Calculations on Au2CaGeS4 (space group I222) with LAK yield an electron effective mass of 0.34 m_e. Calculations on HfVBr6 (hafnium vanadium bromide) (space group P-31m) with HSE06+D3(BJ) yield an electron effective mass of 1.06 m_e.